Computed values

monoclinic MoZnO4 [No. 13], Sb_Mo, 1/4 substitution by rVV10 -> M_tot per cell 0.992 μB, largest local spin magnetic moment μ_spin 0.161 μB
tetragonal SrBa4O5 [No. 87], As_O (next to 4 Ba and 2 Sr), 1/20 substitution by DFT (LDA) -> M_tot per cell 1 μB, largest local spin magnetic moment μ_spin 0.636 μB
rhombohedral Cu3K2RbAs2 [No. 166], Sn_As, 1/8 substitution by optB88-vdW (remark: doubtful) -> M_tot per cell 0.002 μB, largest local spin magnetic moment μ_spin 0.000 μB
orthorhombic TiHf2GeO8 [No. 47], neutral V_Hf (site 1 of 2), supercell of 36 atoms by DFT-PBEsol (remark: doubtful: the moment doesn't fit the electron count, so bands are partly filled on this k-mesh) -> M_tot per cell 3.858 μB, largest local spin magnetic moment μ_spin 0.556 μB
elpasolite BiNaCs2F6, neutral V_Cs, supercell of 30 atoms by DFT (LDA) -> M_tot per cell 1 μB, largest local spin magnetic moment μ_spin 0.086 μB
tetragonal YLaO2Te [No. 107], As_Te, 1/5 substitution by DFT (LDA) (remark: doubtful) -> M_tot per cell 0.264 μB
2H-MoTe2 [P63/mmc], Al substituting for Mo, 1 in 8 by PBEsol+SOC (remark: doubtful: the moment doesn't fit the electron count, so bands are partly filled on this k-mesh) -> M_tot per cell 0.791 μB, largest local spin magnetic moment μ_spin 0.175 μB, largest orbital moment magnitude on any atom 0.029 μB
orthorhombic ZnMnBaSe3 [No. 63] by DFT (LDA) -> M_tot per cell 30 μB, largest local spin magnetic moment μ_spin 4.565 μB
orthorhombic SnCd2O4 [No. 55], neutral V_Sn, supercell of 28 atoms by PBEsol+SOC -> M_tot per cell 3.998 μB, largest local spin magnetic moment μ_spin 0.575 μB, largest orbital moment magnitude on any atom 0.006 μB
rock-salt YN [No. 225], Ce_Y, 1/16 substitution by DFT-HSE06 (remark: doubtful: the run may have ended in a false, metastable or unconverged electronic or spin state) -> M_tot per cell 0.000 μB, largest local spin magnetic moment μ_spin 0.000 μB
tetragonal BPSe4 [No. 82], neutral H_i, supercell of 30 atoms by DFT-PBEsol -> M_tot per cell 1 μB, largest local spin magnetic moment μ_spin 0.132 μB
hexagonal PuCl3 [No. 176], Ca_Pu, 1/6 substitution by DFT-r2SCAN -> M_tot per cell 24 μB, largest local spin magnetic moment μ_spin 4.843 μB
antifluorite Mg2Ge [Fm-3m], V substituting for Mg, 1 in 32 by HLE16 -> M_tot per cell 2.999 μB, largest local spin magnetic moment μ_spin 3.202 μB
orthorhombic ZnCu2SiSe4 [No. 31], Ge_Cu, 1/8 substitution by DFT-PBEsol (remark: doubtful) -> M_tot per cell 0.258 μB, largest local spin magnetic moment μ_spin 0.049 μB
orthorhombic ZnPt2Ti3 [No. 51], Zr_Ti (next to 4 Pt, 4 Ti and 4 Zn), 1/12 substitution by DFT-PBEsol (remark: doubtful) -> M_tot per cell 0.000 μB, largest local spin magnetic moment μ_spin 0.000 μB, spin polarisation in the vicinity of the Fermi level -2.11 %
AuAgCl4, neutral V_Cl (2-fold site) in a sheet, supercell of 36 atoms by DFT-r2SCAN -> M_tot per cell 1 μB, largest local spin magnetic moment μ_spin 0.363 μB
monoclinic MnSrF5 [No. 15], Cd_Mn, 1/4 substitution by DFT-PBEsol (remark: not the ground state) -> M_tot per cell 11 μB, largest local spin magnetic moment μ_spin 3.037 μB
CN [Pnnm], Se substituting for N, 1 in 32 by r2SCAN+D3(BJ) -> M_tot per cell 1 μB, largest local spin magnetic moment μ_spin 0.415 μB
K6InTe4Cl [P63mc], I substituting for Te (4-fold site), 1 in 8 by DFT-r2SCAN -> M_tot per cell 1 μB, largest local spin magnetic moment μ_spin 0.247 μB
triclinic Sn4Si4C5Ge3 [No. 1], Fe_Si (site 2 of 4), 1/8 substitution by DFT-HSE06 (remark: doubtful) -> M_tot per cell 2.482 μB
monoclinic ScBaAsO5 [No. 15], neutral V_As, supercell of 32 atoms by DFT-PBEsol -> M_tot per cell 1 μB, largest local spin magnetic moment μ_spin 0.230 μB
monoclinic HgNaCsS2 [No. 12], neutral H_i, supercell of 30 atoms by DFT-PBEsol -> M_tot per cell 1 μB, largest local spin magnetic moment μ_spin 0.236 μB
CsLa2CuSe4 [Cmcm], neutral La vacancy, 32-atom cell by r2SCAN+D3(BJ)-ATM -> M_tot per cell 3 μB, largest local spin magnetic moment μ_spin 0.286 μB
rhombohedral NiBa3O4 [No. 167], Cs_Ba, 1/12 substitution by r2SCAN+rVV10 -> M_tot per cell 9 μB, largest local spin magnetic moment μ_spin 1.518 μB
trigonal CuSrO6I [No. 149], neutral H_i, supercell of 27 atoms by r2SCAN+D3(BJ)-ATM -> M_tot per cell 5 μB, largest local spin magnetic moment μ_spin 1.022 μB
rhombohedral In2ScNaCl6 [No. 146], Te_Cl (next to 1 Na and 1 Sc), 1/18 substitution by DFT-r2SCAN (remark: doubtful) -> M_tot per cell 0.333 μB, largest local spin magnetic moment μ_spin 0.103 μB
tetragonal Cs2PoCl2Br4 [No. 139], Bi_Po, 1/4 substitution by WC -> M_tot per cell 0.998 μB, largest local spin magnetic moment μ_spin 0.151 μB
orthorhombic Al2PdFe2B2 [No. 65], neutral V_B, supercell of 35 atoms by DFT-PBEsol (remark: doubtful) -> M_tot per cell 9.129 μB
monoclinic CrMgO4 [No. 12], neutral V_O (site 2 of 5), supercell of 24 atoms by DFT-r2SCAN -> M_tot per cell 2 μB, largest local spin magnetic moment μ_spin 1.495 μB
monoclinic Zn2CdMg3S6 [No. 8], Bi_Mg (site 1 of 3), 1/9 substitution by DFT-PBEsol -> M_tot per cell 1 μB, largest local spin magnetic moment μ_spin 0.263 μB
tetragonal Zn4HgS5 [No. 82], neutral H_i, supercell of 30 atoms by TM -> M_tot per cell 0.926 μB, largest local spin magnetic moment μ_spin 0.212 μB
cubic SrCsF3 [No. 221], K_Sr, 1/8 substitution by SCAN+rVV10 -> M_tot per cell 0.998 μB, largest local spin magnetic moment μ_spin 0.146 μB